With r2SCAN+rVV10, we obtain for BeSc2Si3 (P6/mmm) a net spin moment of 0.00 Bohr magnetons per atom.

Calculations on LiCuBe6Al (P3m1) with r²SCAN yield a net spin moment of 0.00 Bohr magnetons per atom.

Calculations on InNb6As (F4132) with r2SCAN+rVV10 yield a net spin moment of 0.00 Bohr magnetons per atom.

With r²SCAN, we obtain for TiNbO3N (P1) a net spin moment of 0.00 Bohr magnetons per atom.

Calculations on PrN (R3m) with optB86b-vdW (remark: 4f moments left out) yield a net spin moment of 0.00 Bohr magnetons per atom.

Calculations on SnTi2SrO6 (Amm2) with r²SCAN yield a net spin moment of 0.00 Bohr magnetons per atom.

With r2SCAN+rVV10, we obtain for Sn2GaGe2 (I41/amd) a net spin moment of 0.00 Bohr magnetons per atom.

Calculations on Sn4O7 (P21/c) with r²SCAN yield a net spin moment of 0.00 Bohr magnetons per atom.

With r²SCAN, we obtain for Fe2Pd (I4/mmm) a net spin moment of 2.12 Bohr magnetons per atom.

With r²SCAN, we obtain for Pd5BaSb4 (I-4) a net spin moment of 0.00 Bohr magnetons per atom.

With r²SCAN, we obtain for Tc5Si3 (Pbam) (remark: the magnetic order is undecided) a net spin moment of 0.00 Bohr magnetons per atom.

Calculations on rhombohedral BiI3 (R-3) with r2SCAN+D4 yield a net spin moment of 0.00 Bohr magnetons per atom.

Calculations on Mg4B7F (P-3m1) with r²SCAN yield a net spin moment of 0.00 Bohr magnetons per atom.

Calculations on SrGe3Si4 (R-3m) with PBEsol yield a net spin moment of 0.00 Bohr magnetons per atom.

Calculations on La4PbSi3O13 (P63) with r²SCAN yield a net spin moment of 0.00 Bohr magnetons per atom.

With r²SCAN, we obtain for Cu2GeTe3 (Pnma) a net spin moment of 0.00 Bohr magnetons per atom.